First-principles data

| Compound | Method | Result |
|---|---|---|
| cubic copper disulfide (100) on cubic barium zirconate (100) | r²SCAN+rVV10 | shortest interfacial contact distance 2.83 Å; interfacial dipole energy 0.0815 eV |
| cubic copper(100) on tetragonal BaZrN₂(001) | r²SCAN+rVV10 | shortest interfacial contact distance 2.01 Å; interfacial dipole energy 2.85 eV |
| cubic trinickel silicide (110) on cubic mercury polonide (110) | r²SCAN+rVV10 | shortest interfacial contact distance 2.55 Å |
| cubic platinum(111) on rhombohedral gallium fluoride (0001) | r²SCAN+rVV10 | shortest interfacial contact distance 2.16 Å; interfacial dipole energy -1.77 eV |
| cubic NbIr₃(110) on rhombohedral gallium germanium telluride (0001) | r²SCAN+rVV10 | shortest interfacial contact distance 2.60 Å; interfacial dipole energy 0.490 eV |
| monoclinic niobium triselenide (001) on cubic gadolinium titanate (110) | r²SCAN+rVV10 | shortest interfacial contact distance 1.97 Å; interfacial dipole energy 1.56 eV |
| P6/mmm SrPd5(0001) on P42/m La2Pd2O5(110) | r²SCAN+rVV10 | shortest interfacial contact distance 2.12 Å; interfacial dipole energy 1.84 eV |
| hexagonal tungsten carbide (10-10) on rhombohedral barium hexafluorogermanate (11-20) | r²SCAN+rVV10 | shortest interfacial contact distance 2.90 Å; interfacial dipole energy 0.0563 eV |